Compound  Symmetry  Method  Bulk modulus [GPa]
Ba2NbSnO6  P4/mmm  SevenNet-l3i5 (machine-learned potential)  133